First-principles data

SnMgSe2 [P63mc], +1.6% uniaxial strain along [1-100] by rVV10 -> theoretical band gap 0.93 eV
MnZrF6 [Fm-3m], on the lattice of MnTiF6 by PBEsol+DMFT -> theoretical band gap 4.66 eV
BaHOBr [P63mc] by HISS+SOC -> theoretical band gap 6.25 eV
Pd5AgTe [P4/mmm] by GAM -> theoretical band gap 0.00 eV
Mg₂LaZn₃ [P6/mmm] by GGA-PBEsol -> theoretical band gap 0.00 eV
Sn₅S₂SeTe₂ [C2/m] by WC -> theoretical band gap 0.00 eV
L12 Ni₃Mn [Pm3̄m], lattice parameters set to Ni₃Pd values by HSE -> theoretical band gap 0.00 eV [experiment: unstrained Ni3Mn (ordered fcc, Pm-3m): band gap = 0 eV (metallic, no gap)]
L10 MnPd [P4/mmm], +1% biaxial strain in the (001) plane, other dimensions held by PBEsol+DMFT -> theoretical band gap 0.00 eV
Tl₃VSe₄ [I4̄3m], biaxially strained by +4.5% in the (111) plane by GGA-PBEsol -> theoretical band gap 1.35 eV
MnRe₃Ga₄Si₄ [I4mm], +3% axial strain along [110] at fixed cross-section by HSE -> theoretical band gap 0.77 eV
In₂SnTe₃S₂ [P1] by HSE -> theoretical band gap 1.28 eV
In₂AlSbAs₂ [P3m1] by r²SCAN -> theoretical band gap 0.00 eV
TaNi₅ [Cmmm], (001) biaxial strain, ε_∥ = -2.25%, ε_⊥ = 0 by AM05 -> theoretical band gap 0.00 eV
Ca₂RhPt₃ [R3̄m], +4.5% shear deformation between [11̄00] and [0001] by MS-B86bl -> theoretical band gap 0.00 eV
Sr₂AgZn [Amm2] by WC -> theoretical band gap 0.00 eV
InGa₃Al₂As₆ [Pmm2] by HSE -> theoretical band gap 1.41 eV